Simulation summary

Formula & Space group & Functional & Result & expt. \\
\hline
C11H8Br3O7Re & P-1 & r2SCAN+rVV10 & EFG Vzz (Re) -13.2 ×10²¹ V/m²; asymmetry parameter η of the Re EFG tensor 0.28; absolute value of the nuclear quadrupole coupling constant of rhenium 619 MHz; highest-frequency Re NQR line 183 MHz & - \\
Zn₃P₂O₈ & P2₁/c, monoclinic & r²SCAN & ΔHf -2.1 eV atom⁻¹ & Zn3P2O8 (phase not stated): formation enthalpy = -2899.5 kJ/mol, or -2.3116 eV/atom (298 K) \\
Bi₃Ir & Im3̄, cubic & r2SCAN+rVV10 & optical dielectric constant (real part, 633 nm) 5.7; Im(ε) at 633 nm 35 & - \\
Ir₅Y₂P₂ & P4/mmm, tetragonal & r²SCAN & cell volume per atom 16 Å³ per atom & - \\